First-principles data

compound  case  functional  remark  binding energy E_b of the carbon 1s level with respect to the vacuum level of the surface without adsorbates (calibrated to one measured line) [eV]
hydroxylated m-HfO2(-111) with terminal and bridging OH coverages of 2.3 and 2.3 nm⁻²  C atom (in C6H19N3OTa; bonded to 3 H and N; one of 6 alike) of the adsorbed product of the step O-Ta(NMe2)4* + H2O → O-Ta(NMe2)3(OH)* + HNMe2 (earlier: Ta(NMe2)5 binds at O-H and loses NMe2 as HNMe2), coverage 0.76 per nm²  r2SCAN ΔSCF on r2SCAN+rVV10 geometries  its lab check passed, but had no case like this; the product may have lower forms  290.49